First-principles data

formula, symmetry, system, theory, result
Sc2Hf5ZrN2, Amm2, -0.75% biaxial strain parallel to (100), PBEsol, computed bandgap energy 0.0 eV
NaLaTi2O6, P4/mmm, +1.12% shear strain between [110] and [001], PBEsol, computed E_g^dir 2.129 eV